Computed values

Task: estimate the PBE result for rhombohedral PbSnSi6 (space group No. 160) (biaxial ε∥ = -1.5%, (0001) plane).
Answer: lattice constant a 8.095 Å, lattice constant c 10.03 Å, density 4.327 g/cm³, mean distance to the nearest neighbour 2.440 Å, shortest distance from Pb to its first shell of neighbours 2.599 Å and longest distance from Pb to its first shell of neighbours 2.756 Å

Task: estimate the LDA result for Ta2Nb3As5 (space group C2/m).
Answer: density of states within about 0.2 eV of the Fermi level 0.604 states/eV per atom

Task: estimate the optB88-vdW result for trigonal Re2S3Se (space group No. 156).
Answer: density of states within about 0.2 eV of the Fermi level 0.961 states/eV per atom, shear modulus (Hill average) 14.83 GPa, Young's modulus (Hill average) 39.83 GPa, elastic constant C11 66.93 GPa, elastic constant C12 44.57 GPa and elastic constant C13 24.44 GPa

Task: estimate the vdW-DF result for rhombohedral Co2CrTiSb2 (space group No. 160) (under uniaxial strain of +1.5% in the [11-20] direction, other dimensions fixed).
Answer: density of states within about 0.2 eV of the Fermi level 0.516 states/eV per atom, spin polarisation near the Fermi level 99.58 % and largest spin moment on one atom 2.509 μB

Q: What does SevenNet-l3i5+D3(BJ) (machine-learned potential) give for rhombohedral InCdScO4 (space group No. 160) (biaxial ε∥ = +0.8%, (0001) plane)?
A: The energy relative to the unstrained cell is 1.365 meV/atom and the mean in-plane stress, positive in tension is 1.929 GPa.

Task: estimate the PBEsol result for orthorhombic ZrMgCl3 (space group No. 63) (remark: doubtful: it includes the strain energy of another functional's geometry).
Answer: formation energy -1.0 eV per atom

Q: What does optB88-vdW give for a 2D slab of BiSb3S6?
A: The ionization energy is 6.5 eV.

Q: What does PBE give for tetragonal NbTiO4 (space group No. 115) (5 GPa)?
A: The change in volume is -3.279 %.